First-principles data

Pd2PtAu in #166 | r2SCAN with spin–orbit coupling | orbital moments (spins along c, Pd): 0.032 μB | orbital moments (spins along c, Pt): 0.077 μB | orbital moments (spins along a, Pd): 0.006 μB | orbital moments (spins along a, Pt): 0.138 μB
V3MnFe2 in #65 | r2SCAN with spin–orbit coupling | orbital moments (spins along c, Mn): 0.012 μB | orbital moments (spins along b, Mn): 0.012 μB
Ti2RhAl3 in #194 | r2SCAN with spin–orbit coupling | orbital moments (spins along a, Ti): -0.013 μB | orbital moments (spins along a, Rh): 0.010 μB
In2CrS4 in Imma | r2SCAN with spin–orbit coupling | orbital moments (spins along a, Cr): -0.013 μB
Na3Cd2RuO6 in #12 | r2SCAN with spin–orbit coupling | orbital moments (spins along [0.19 −0.04 1], Ru): -0.012 μB | orbital moments (spins along [−0.17 1 0.09], Ru): -0.008 μB
TaVRh2 in #123 | r2SCAN with spin–orbit coupling | orbital moments (spins along c, V): 0.015 μB
Fe2Pt in #71 | r2SCAN with spin–orbit coupling | orbital moments (spins along a, Fe): 0.057 μB | orbital moments (spins along c, Fe): 0.054 μB | orbital moments (spins along c, Pt): 0.090 μB
Rb2NaMoCl6 in Fm-3m | r2SCAN with spin–orbit coupling | orbital moments (spins along c, Cl): 0.002 μB | orbital moments (spins along a, Cl): 0.002 μB
LaFe9Si4 in #140 | r2SCAN with spin–orbit coupling | orbital moments (spins along c, La): -0.018 μB | orbital moments (spins along c, Si): -0.002 μB | orbital moments (spins along a, La): -0.016 μB | orbital moments (spins along a, Si): -0.003 μB
Fe2MnSb in Fm-3m | r2SCAN with spin–orbit coupling | orbital moments (spins along c, Fe): 0.069 μB | orbital moments (spins along c, Mn): 0.026 μB | orbital moments (spins along a, Fe): 0.065 μB | orbital moments (spins along a, Mn): 0.020 μB
TaNiIr2 in P4/mmm | r2SCAN with spin–orbit coupling | orbital moments (spins along c, Ni): 0.019 μB | orbital moments (spins along c, Ir): 0.029 μB | orbital moments (spins along a, Ta): -0.007 μB | orbital moments (spins along a, Ni): 0.001 μB | orbital moments (spins along a, Ir): 0.038 μB
Mn2FeCuN in P4/mmm | r2SCAN with spin–orbit coupling | orbital moments (spins along a, N): -0.003 μB
BaV2F8 in C2/m | r2SCAN with spin–orbit coupling | orbital moments (spins along [0.47 0 1], V): -0.035 μB
Mn2Ni2IrPtAl2 in #115 | r2SCAN with spin–orbit coupling | orbital moments (spins along c, Mn): 0.030 μB | orbital moments (spins along c, Ir): 0.033 μB | orbital moments (spins along c, Pt): 0.043 μB | orbital moments (spins along c, Al): -0.005 μB | orbital moments (spins along a, Mn): 0.028 μB | orbital moments (spins along a, Ir): 0.040 μB
NiPt2 in #62 | r2SCAN with spin–orbit coupling | orbital moments (spins along b, Ni): 0.016 μB | orbital moments (spins along c, Ni): 0.024 μB
Hf3Fe8Ir in #160 | r2SCAN with spin–orbit coupling | orbital moments (spins along c, Ir): 0.186 μB | orbital moments (spins along a, Ir): 0.165 μB